beryllium and titanium co-doped zinc blende GaN, 4.17 at.% Be and 4.17 at.% Ti on the cation sublattice (stress-free, one quasi-random Ga44Be2Ti2N48 cell) was studied in r2SCAN+rVV10 (remark: not checked against measurements), where its lattice constant a equals 4.475 Å.
An O atom (bonded to 3 Ga; 3.90 Å from the defect) at interstitial H (charge +1; as a hydroxyl; nearest metals Ga at 2.4 Å, Zn at 2.7 Å, In at 2.7 Å, Ga at 2.8 Å and In at 3.2 Å) in a-In–Ga–Zn–O with cation ratio In:Ga:Zn = 3:2:1 was studied in DFT (r2SCAN) (remark: such values missed their lab check; a learned potential made the glass), where its quadrupole coupling C_Q of ¹⁷O equals 4.96 MHz and its field-gradient asymmetry η equals 0.32.
Al(N(CH3)2)2(iPr-amd) adsorbed on Al/Cu-terminated η2-CuAl(001) (axes b < c < a) (iPr-amd: N,N'-diisopropylacetamidinate) was studied in optB88-vdW//rev-vdW-DF2 (remark: the same calculation in rev-vdW-DF2 missed its lab check on binding energies), where its harmonic free energy of adsorption at 10 Pa (200 °C) equals -0.92 eV, its harmonic free energy of adsorption at 10 Pa (300 °C) equals -0.55 eV and its harmonic free energy of adsorption at 10 Pa (400 °C) equals -0.19 eV.
the ligand-exchange pathway from MoBr4 + SiH(CH3)3 to MoHBr3 + SiBr(CH3)3 in the gas phase was studied in transition-state theory with Eckart tunneling on PW6B95-D3(BJ)//ωB97X-D3(BJ) (remark: not checked against measurements), where its log10 of the rate constant in cm³ molecule⁻¹ s⁻¹ (100 °C, high-pressure limit) equals -23.4, its log10 of the rate constant in cm³ molecule⁻¹ s⁻¹ (200 °C, high-pressure limit) equals -21.6, its log10 of the rate constant in cm³ molecule⁻¹ s⁻¹ (300 °C, high-pressure limit) equals -20.3 and its log10 of the rate constant in cm³ molecule⁻¹ s⁻¹ (400 °C, high-pressure limit) equals -19.4.
Within r2SCAN molecular dynamics, one impact of a neutral 75 eV Ar atom on fluorinated monoclinic HfO2(-111) with 18.3 × 10¹⁴ F atoms/cm² (incident along the normal, aimed at a point 0.1 Å from the highest atom, which is F, on a line that passes 0.08 Å from F 1.8 Å above the top and 0.69 Å from Hf at the top, slab at 0 K, depths below the host's highest atom, negative above it) (remark: one trajectory, not a mean) is found to have a depth of the projectile (at 0.7 fs) of -5.00 Å, a depth of the projectile (at 4.1 fs) of -4.35 Å, a depth of the projectile (at 7.5 fs) of -3.70 Å, a depth of the projectile (at 11.1 fs) of -3.06 Å, a depth of the projectile (at 14.6 fs) of -2.56 Å and a depth of the projectile (at 16.5 fs) of -2.37 Å.
Within PW6B95-D3(BJ)//ωB97X-D3(BJ), an intermediate of the gas-phase protolysis Ru(C2H5)Cp(CO)2 + CH3CH(CH3)OH → Ru(CH3CH(CH3)O)Cp(CO)2 + C2H6 (singlet, in which the incoming O or N is bound to a CO's carbon, off the path) (remark: not checked against measurements) is found to have an enthalpy at 298 K relative to the separated reactants of 43.4 kJ/mol.
one ruthenium atom incorporated substitutionally on the silicon sublattice of TiSi2 (C54 phase) 2.8 Å below the Si/Ti-terminated (131) surface (axes a < b < c, Ru relaxes off the site) was studied in rev-vdW-DF2, where its height of Ru above the clean surface's top atoms equals -1.86 Å, its displacement of Ru from the lattice site equals 1.14 Å, its distance from Ru to the nearest Si equals 2.47 Å, its distance from Ru to the nearest Ti equals 2.54 Å, its Bader charge of Ru equals -0.96 e and its largest displacement of a host atom equals 1.09 Å.
Within hybrid DFT (HSE06), N on O's site next to a vacancy of O in θ-Al2O3 in C2/m (charge 0, spin 1/2, on the O site with 3 Al at a mean 1.83 Å and the O site with 4 Al at a mean 1.93 Å, about Cs symmetry, nucleus: O with 3 Al at 1.76 to 1.88 Å, 3.19 Å from the atom with the most spin, mean of 2 alike) (remark: this charge is never the stable one) is found to have an isotropic ¹⁷O hyperfine coupling a of -12.5 MHz, an axial ¹⁷O hyperfine coupling b (A∥ = a + 2b) of -2.41 MHz, a quadrupole coupling eQVzz/h of ¹⁷O of 2.79 MHz, a field-gradient asymmetry η of 0.16, a net spin on the atom (in its Voronoi cell) of 0.029 electrons and a net s spin on the atom (in its PAW sphere) of 0.002 electrons.
NF3 adsorbed on hydroxylated wurtzite ZnO(0001), with 5.6 bridging OH per nm² (coverage 0.92 per nm², intact) was studied in HSE06-D3//r2SCAN+rVV10 (remark: not checked against measurements; the slab has an unscreened polarization field; at best metastable, as a reacted form is lower in r2SCAN+rVV10), where its adsorption energy (negative if bound) equals -0.18 eV.
Within DFT-LDA, an SnS-type monolayer of SnS (at -4% biaxial strain, in a form that is relaxed from a start with the two planes slid opposite ways, and the metals close together between the chalcogens, on the polar form's lattice) (remark: not checked against measurements; the gap closes, so it's sensitive to the k-mesh; it has no polar well) is found to have an energy relative to the polar form of 577.46 meV per 4-atom cell.
Within r2SCAN+rVV10, the band of the bend of OH bonded to Si (mixed with the Si-O stretch of OH bonded to Si; motion of the slab's own bonds; one mode per cell) at the reacting site before the step O-H* + Si(nPr)Cl3 → O-Si(nPr)Cl2* + HCl on α-cristobalite SiO2(101) with 4.9 single silanols per nm² (1.6 nm² cell) (remark: such values missed their lab check in r2SCAN+rVV10) is found to have a harmonic wavenumber of 983 cm-1.
Within r2SCAN+rVV10//rev-vdW-DF2, the reaction Ni(tmeda)Cl2* → NiCl2* + tmeda* on Ni/Si-terminated NiSi(111) precovered with 3.9 I per nm² (1.54 nm² cell, tmeda: tetramethylethylenediamine) (remark: the same calculation in rev-vdW-DF2 missed its lab check on clean surfaces' barriers; the path may rise further; only an estimate, as no saddle converged; may be bound too weakly, as this method favours another spin) is found to have an activation barrier from the adsorbed reactant of 0.36 eV.
Within RPBE + transition-state theory with a kT/h prefactor, a Ge dangling bond (backed by two Ge and one O) near the interface of Al2O3 on Ge(001) (0.3 Å into the Ge from interface 2, the lower (001) face of Ge against Al2O3, total charge 0, reaction: Ge-H + H′2 → Ge-H′ + HH′) (remark: one path at one site in one model; more than one step, with one saddle converged; not checked against measurements) is found to have a log10 of the zero-point-corrected forward rate per second (at 125 °C) of -6.1, a log10 of the zero-point-corrected forward rate per second (at 400 °C) of 1.9, a log10 of the zero-point-corrected reverse rate per second (at 125 °C) of -6.1 and a log10 of the zero-point-corrected reverse rate per second (at 400 °C) of 1.9.
A Gd-for-Zn substitution (GdZn) in cubic ordered ZnSe0.25S0.75 in P-43m (an ordered alloy) was studied in r2SCAN with HSE06 band edges (remark: a charge may not be stable; a further charge may be stable; this method missed its lab check), where its lowest stable charge equals -1 e.
K on Si's site in β-Si3N4 in P63/m (charge -3, K relaxed off the site, like an interstitial beside a vacancy, no free-carrier scattering, 1e20 defects/cm³, averaged over directions) was studied in HSE06 (partly with r2SCAN force constants) + T-matrix and Boltzmann transport (remark: the same calculation in r2SCAN missed its lab check on dopants that give free carriers; the defect's scattering is probably a little low; this method makes the pure crystal's conductivity far too high; rough, as a distortion around the defect is nearly unstable), where its added thermal resistivity at 300 K equals 8.2 m K/kW.
Within TASK, indium interstitial near the heterointerface of an amorphous Al2O3 film on amorphous InGaZn4O7 (1.6 Å into the amorphous InGaZn4O7 from interface 2, bonded to 5 O at charge +3, bonded to 4 O + 1 Zn at charge +1) (remark: one site in one model; the glass itself may hold the carrier; includes a wider rearrangement of the stack; the defect moves or rebonds away from this site; not converged with the cell's size; its depth differs with its charge; the same calculation in HSE06 missed its lab check) is found to have a transition level above valence band of amorphous InGaZn4O7 (+3/+1) of 1.92 eV.